DFT results

V (space group Im-3m), interstitial H, under 1 bar of H2, if no compound forms
functional: RPBE on rescaled r2SCAN geometries
remark: run without spin, though r2SCAN would give the crystal moments; beyond the dilute limit, so only a formal value
log10 of the solubility in H atoms per host atom (100 °C): -0.5
log10 of the solubility in H atoms per host atom (400 °C): -1.5